| compound | space group | functional | remark | energy of mixing ΔE_mix (reference states: SrRu2P2 and CaRu2P2, both in space group I4/mmm) [meV/atom] |
|---|---|---|---|---|
| SrCaRu4P4 | Cmmm | LAK | doubtful: it includes the strain energy of another functional's geometry | 30.11 |